VNiSi (P-62m), Sb substituting for Si (next to 6 Ni and 3 V), 16.7% Sb by r2SCAN meta-GGA (remark: not the ground state) -> density of states within about 0.4 eV of the Fermi level 0.638 states/eV per atom, spin polarisation near the Fermi level 23.77 %, net spin moment of the cell 8.882 μB, largest spin moment on one atom 1.444 μB